GGA-PBEsol run on wurtzite AlN co-doped with Be (25% of cation sites) and Si (25% of cation sites), stress-free, one quasi-random Al24Be12Si12N48 cell, uniform polarization reversal through the layered hexagonal structure (remark: not checked against measurements) finished: switching barrier Eb = 322.5 meV per formula unit, energy difference between the reversed and initial states at fixed dopant positions = 3.7 meV per formula unit, spontaneous polarization Ps (half the switched charge along c) = 146.2 μC cm⁻²
r2SCAN+rVV10 run on surface-hydroxylated m-ZrO2(-111) (4.5 OH_br/nm²), C atom (bonded to 3 H and O; one of 3 alike) of intact adsorbed Si(nPr)(OMe)3, coverage 0.75 per nm² (remark: a bond of the surface opens) finished: bond distance R(C–H) = 1.09 angstrom, bond distance R(C–O) = 1.43 angstrom, height z (z = 0 at the top heavy atom of the adsorbate-free surface) = 1.7 angstrom
r2SCAN+rVV10 run on hydroxylated m-HfO2(-111) with 2.3 terminal and 2.3 bridging OH groups per nm², gain peak (mostly the C-H stretch of CH2 bonded to C and Ga) in the infrared difference spectrum (after less before, reacting groups only, field normal to the surface, 20 cm-1 line width) of the step O-H* + GaEt3 → O-GaEt2* + C2H6, 1.3 nm² cell (remark: not checked against measurements; the product may have lower forms) finished: IR intensity gained per cell (single-line equivalent at equal height) = 13 km/mol
r2SCAN with half a core hole run on amorphous phase of In-Ga-Zn-O with 2:2:1 cation stoichiometry, O atom (neighbours Zn at 1.94 Å (which has 4 O), Zn at 1.97 Å (5 O), In at 2.04 Å (6 O)), defect-free, quenched sample 8, 1 eV broadening, energy scale calibrated to ZnO's measured peak (remark: not checked against measurements; a learned potential made the glass) finished: peak absorption cross section at the oxygen K edge (1st peak out of 5) = 0.77 Mb, σ_peak (O K-edge, 2nd of 5 peaks) = 0.88 Mb, photoabsorption cross-section σ at the 3rd of 5 O K-edge peaks = 0.78 Mb, O K-edge XAS intensity at the top of peak 4 of 5 (as a cross section) = 0.58 Mb, O K-edge XAS intensity at the top of peak 5 of 5 (as a cross section) = 0.50 Mb
r2SCAN meta-GGA run on amorphous Ga-Zn oxide (Ga:Zn = 1:5), O atom (bonded to 1 Ga and 2 Zn; 2.95 Å from the defect) at an O vacancy holding one H (charge +1; as H on metal; the missing O was bonded to 1 Ga and 3 Zn; nearest metals Ga at 1.8 Å, Zn at 2.1 Å, Zn at 2.6 Å, Zn at 2.8 Å and Ga at 3.2 Å) (remark: not checked against measurements; a learned potential made the glass; without the cell's charged background, about 0.2 eV higher per unit of positive charge; with the core hole its sign may differ) finished: initial-state chemical shift of the O 1s binding energy from its mean in the defect-free film = 0.05 eV, O 1s BE shift (initial state only, same atom, defective minus pristine) = 0.33 eV
harmonic transition-state theory on rev-vdW-DF2 run on reaction Ir(EtCp)(cod)* → Ir(cyclo[CCH2CH2CHCHCH2CH2CH])(EtCp)* + H* on Ir(211) precovered with 7.7 O per nm², 1.82 nm² cell, cod: 1,5-cyclooctadiene (remark: this method missed its lab check on clean surfaces' barriers; the barrier may be too high, as the path starts above the reactants' lowest state; any barrier to entering the layer is left out; may be too fast, as any rise to the separated fragments isn't counted) finished: log10 of the probability of reaction per impinging gas molecule at 300 °C, provided the layer does not block it = -2.0
PBEsol on r2SCAN geometries run on palladium interstitial in amorphous Ti37Al27C36, relaxed from the largest voids, mean over sites (remark: not checked against measurements; a learned potential made the glass; an estimate, as the glass settled further at some sites) finished: solution energy referenced to bulk Pd = -1.04 eV
rev-vdW-DF2 run on the reaction H2* → 2 H* on Al-terminated Al3Ta(110) precovered with 6.5 I per nm², 1.4 nm² cell (remark: this method missed its lab check on clean surfaces' barriers; the layer has a lower arrangement that the search missed; the layer rearranges into a higher form than its reference, and a lower one may exist; the saddle is mainly another motion than the bond's breaking; it binds differently on the clean surface) finished: ETS(covered) − ETS(clean), both relative to the gas phase = -0.18 eV
LAK on r2SCAN geometries run on amorphous In-Ga-O with In:Ga = 1:2, O atom (bonded to 2 In and 1 Ga; 2.58 Å from the defect) at an O vacancy (charge +2; the missing O was bonded to 2 In and 1 Ga; nearest metals In at 2.1 Å, Ga at 2.2 Å, In at 2.5 Å, In at 2.9 Å and In at 3.1 Å) (remark: such values missed their lab check; a learned potential made the glass; includes a lasting rearrangement of the glass) finished: ¹⁷O quadrupolar coupling constant C_Q = 4.36 MHz
HSE06 hybrid DFT run on nitrogen dangling bond with two Si neighbours and one Ga neighbour plus an added H atom, near the interface of Si3N4 grown on the polar faces of GaN, 1.3 Å into the amorphous Si3N4 from interface 1, the Ga face, (0001), of GaN against Si3N4 (remark: one site in one model; shallow levels aren't counted; a lower structure may be missing; a form with H as a separate proton is probably lower) finished: stable charge from the valence band maximum to the conduction band minimum of GaN = 0.00 e
PBEsol ΔSCF on HSE06 geometries run on SiO2-on-silicon system with (110) substrate orientation, Si atom (bonded to 1 H at 1.51 Å, 1 O at 1.68 Å and 2 Si at 2.32 to 2.35 Å; bonded to the added H; 0.3 Å into the Si from the interface) at interstitial H (charge -1; 1.1 Å into the amorphous SiO2 from the interface) in a stack (remark: atoms' shifts narrowly missed their lab check; one small model of the interface; the frozen core made Si's shifts 12% too large in test molecules) finished: Si 2p CLS vs. the same atom with the defect absent = -0.62 eV, initial-state component of the Si 2p CLS vs. the same atom in the defect-free cell = -0.75 eV, contribution of final-state screening to the silicon 2p XPS shift compared with the same atom without the defect = 0.13 eV
PBEsol ΔSCF on r2SCAN+rVV10 geometries run on α-cristobalite SiO2(101) surface with 4.9 single silanol groups per nm², O atom (in C4H12NO3Si; bonded to O and Si; accepting an H bond from O) of the adsorbed product of the step O-SiH2(NEt2)* + O3 → O-SiH(NEt2)(OOOH)* (earlier: SiH2(NEt2)2 binds at O-H and loses NEt2 as HNEt2), coverage 0.61 per nm² (remark: its lab check passed, but had no case like this; the product may have lower forms; less sure, as electrons probably drifted into a level that the hole pulls down) finished: O 1s binding energy (referenced to the vacuum level of the adsorbate-free surface, calibrated to one measured line) = 538.78 eV, O 1s chemical shift referenced to the substrate's own O 1s line = 0.83 eV